With PBEsol on HSE06 geometries, we obtain for a substitutional Fe impurity at the Ga site paired with a substitutional Zn impurity at the Ga site (Fe_Ga–Zn_Ga) in gallium(III) nitride (charge -1, spin 5/2, about Cs symmetry, nucleus: Ga with 4 N at 1.94 to 1.95 Å, 3.19 Å from the atom with the most spin) an e²qQ/h for ⁶⁹Ga of -2.08 MHz and a net spin within the atom's Voronoi cell of 0.012 electrons.